Calculated properties

BeNaAgSiSe4 in I-4, No. 82 (I-4 order with 100% unlike pairs) was studied in PBEsol, where its calculated band gap equals 1.46 eV.

Within HSE06, MgScZr in I4mm, No. 107 is found to have a volume of 23.6 Å³ per atom.